DFT results

| compound | space group | case | theory | remark | result |
|---|---|---|---|---|---|
| Ru₂CaBa₃O₉ | P3̄m1 | ruthenium-site iron (FeRu), 25% Fe doping | optB88-vdW+U | doubtful: a missing or small moment may come from starting with too little spin, or none | density of states within about 0.4 eV of the Fermi level 0.649 states/eV per atom; spin polarisation near the Fermi level 13.33 %; net spin moment of the cell 3.351 μB; largest spin moment on one atom 2.899 μB |
| TaMo₂TiSi₄ | Pmm2 | molybdenum-site tungsten (WMo) (next to 2 Mo, 6 Si and 4 Ta), 1 out of 8 | SCAN | - | density of states within about 0.4 eV of the Fermi level 0.436 states/eV per atom |
| Fe₂YbGe₂ | I4/mmm | (1 0 0) surface plane, t_film = 7.7 Å | PBEsol | - | work function 4.1 eV |
| Pt₂MnTa | I4/mmm | tantalum-site hafnium (HfTa), 1 out of 9 | HISS | - | density of states within about 0.4 eV of the Fermi level 0.337 states/eV per atom; spin polarisation near the Fermi level -34.30 %; net spin moment of the cell 31.9 μB; largest spin moment on one atom 4.129 μB |
| ReTl₂Br₆ | C2/m | - | HSEsol | not the ground state | magnetic moment 0.3 μB/atom |
| ZnRhCa | Pnma | - | SevenNet-0 (machine-learned potential) | - | volume 20 Å³/atom |
| Ga₃Nb₅ | I4/mcm | (1 0 1) surface plane, t_film = 9.0 Å | r2SCAN | - | surface energy 2.2 J/m2 |
| ZrGaSe | P4/nmm | (100) surface, 9.1 Å film | MACE-MPA-0 (machine-learned potential) | - | surface energy 1.1 J/m2 |